DFT results

According to HSE06, TiNiSi4 [P4/mmm] (remark: doubtful: it includes the strain energy of another functional's geometry) has an E_form of -0.38 eV atom⁻¹.
According to LDA, SnGeSSe [Pmmn] has an E_form of -0.39 eV atom⁻¹.
At the r2SCAN+rVV10 level, Ba3Y4O9 [R-3] (remark: doubtful: it includes the strain energy of another functional's geometry) shows an E_form of -3.58 eV atom⁻¹.
At the r2SCAN level, MgZnHg4Se4Te2 [Cm] shows an E_form of -0.50 eV atom⁻¹.
According to HSE06, MoGeSi [C2/m] (remark: doubtful: it includes the strain energy of another functional's geometry) has an E_form of -0.34 eV atom⁻¹.
According to r2SCAN, TiMnRhSi [F-43m] has an E_form of -0.73 eV atom⁻¹.
At the r2SCAN level, BaBiSbO6 [P312] shows an E_form of -1.83 eV atom⁻¹.
At the r2SCAN level, Rh2PdZn3 [P4/mmm] shows an E_form of -0.52 eV atom⁻¹.
At the MACE-MPA-0 (machine-learned potential) level, AuAlS2 [R-3m] shows an E_form of -0.71 eV atom⁻¹.
At the PBEsol level, ordered Ba0.5Sr0.5Te [R3m] shows an E_form of -1.70 eV atom⁻¹.
According to r2SCAN, Cd3SbBr3 [Pm] has an E_form of -0.76 eV atom⁻¹.
At the r2SCAN level, NaAgH3 [I4/mmm] shows an E_form of 0.01 eV atom⁻¹.
According to RPA@r2SCAN, Si3C [R-3m] (remark: doubtful: it includes the strain energy of another functional's geometry) has an E_form of 0.30 eV atom⁻¹.
At the MS0 level, HfNb2TaN4 [P3m1] shows an E_form of -1.26 eV atom⁻¹.
According to RPA@r2SCAN, CdTiSeO6 [P312] has an E_form of -1.66 eV atom⁻¹.
According to MACE-MPA-0 (machine-learned potential), BaPdSn2 [R-3m] has an E_form of -0.68 eV atom⁻¹.
At the PBEsol level, Mn3Co4Zn [R-3m] shows an E_form of 0.00 eV atom⁻¹.
According to LDA, TiPt2In [Fm-3m] has an E_form of -0.68 eV atom⁻¹.
At the MS0 level, Zr2Sn [P63/mmc] shows an E_form of -0.60 eV atom⁻¹.
At the LDA level, Hg7Se4Te3 [R3m] (remark: doubtful: it includes the strain energy of another functional's geometry) shows an E_form of -0.10 eV atom⁻¹.
According to LDA, Cd4ZnSeTe4 [R3m] (remark: doubtful: it includes the strain energy of another functional's geometry) has an E_form of -0.35 eV atom⁻¹.
According to r2SCAN, EuMnCoP2 [I-4m2] (remark: doubtful: it relaxed to a cell whose proportions differ from the given one's by over 8%) has an E_form of -0.93 eV atom⁻¹.
According to PET-OMat-S (machine-learned potential), V6GeSi [Pm-3] has an E_form of -0.40 eV atom⁻¹.
According to PBEsol, Au2Cu2InSn [I4mm] has an E_form of -0.13 eV atom⁻¹.